Simulation summary

AM05 predicts that LaRu2SiP [I4mm, tetragonal] has a near-Fermi-level density of states (DOS, window half-width ≈ 0.2 eV) of 0.437 states/eV per atom. hybrid DFT (HSE06) predicts that CdZn2Se2Te [P3m1] has a calculated band-gap energy of 0.7 eV. DFT (r2SCAN) gives sodium lanthanum disulfide [R-3m, rhombohedral] a lowest optical phonon frequency at Γ (imaginary shown as negative) of 110.6 cm^-1. DFT (PBEsol) gives Sc4AlN5 [Immm] an atomic volume of 11 Å³/atom.